Computed values

DFT-r2SCAN run on HZO (HfZrO4) in #7, carbon-tantalum pair (CO–TaHf), ferroelectric orthorhombic phase with alternating (001) planes of Hf and Zr, q = -3, at the O site neighboring 2 Hf at 2.13–2.25 Å and 2 Zr at 2.13–2.26 Å (remark: such values missed their lab check, which had only other elements) finished: initial-state Zr 3d core-level shift ΔE_B with respect to the perfect crystal for the atom at 2.6 Å from the defect centre = -0.91 eV, initial-state Hf 4f core-level shift ΔE_B with respect to the perfect crystal for the atom at 2.6 Å from the defect centre = -0.82 eV, initial-state Zr 3d core-level shift ΔE_B with respect to the perfect crystal for the atom at 2.8 Å from the defect centre = -0.94 eV, initial-state Zr 3d core-level shift ΔE_B with respect to the perfect crystal for the atom at 3.5 Å from the defect centre = -1.12 eV, initial-state Hf 4f core-level shift ΔE_B with respect to the perfect crystal for the atom at 3.8 Å from the defect centre = -0.57 eV, initial-state Zr 3d core-level shift ΔE_B with respect to the perfect crystal for the atom at 4.2 Å from the defect centre = -0.61 eV